DFT results

- ordered In0.5Ga0.5Bi in No. 160, -1.6% biaxial strain in the (0001) plane: LDA near-Fermi-level density of states (DOS, window half-width ≈ 0.2 eV) 0.120 states/eV per atom, ΔE vs. the undeformed cell 4.439 meV/atom, avg. in-plane stress (+ = tension) -1.316 GPa
- hcp Cd, at 3 GPa: r2SCAN near-Fermi-level density of states (DOS, window half-width ≈ 0.2 eV) 0.203 states/eV per atom, ⟨v_F⟩ 14.93 10⁵ m/s
- B2 RuAl in Pm-3m, +2.4% biaxial strain in the (001) plane, other dimensions held: PBE near-Fermi-level density of states (DOS, window half-width ≈ 0.2 eV) 0.849 states/eV per atom, ⟨v_F⟩ 5.234 10⁵ m/s, ΔE vs. the undeformed cell 21.20 meV/atom, avg. in-plane stress (+ = tension) 9.765 GPa
- Ac3Ge in No. 194, on the lattice of Ac3Si: PBEsol (remark: doubtful) near-Fermi-level density of states (DOS, window half-width ≈ 0.2 eV) 1.052 states/eV per atom
- TiMo in No. 65: AM05 near-Fermi-level density of states (DOS, window half-width ≈ 0.2 eV) 1.163 states/eV per atom, ⟨v_F⟩ 4.567 10⁵ m/s
- TiVS3Se in No. 156: PBE+D3(BJ) near-Fermi-level density of states (DOS, window half-width ≈ 0.2 eV) 0.372 states/eV per atom, spin polarisation near the Fermi level -42.86 %, largest local magnetic moment (spin contribution) 0.739 μB
- Ti4Al2CN in P-3m1, -1.5% biaxial strain in the (0001) plane, other dimensions held: PBE near-Fermi-level density of states (DOS, window half-width ≈ 0.2 eV) 0.441 states/eV per atom, ΔE vs. the undeformed cell 7.102 meV/atom, avg. in-plane stress (+ = tension) -5.687 GPa
- Mn3Zn2Ga in P4/mmm: PBE near-Fermi-level density of states (DOS, window half-width ≈ 0.2 eV) 0.675 states/eV per atom, spin polarisation near the Fermi level -45.23 %, largest local magnetic moment (spin contribution) 3.018 μB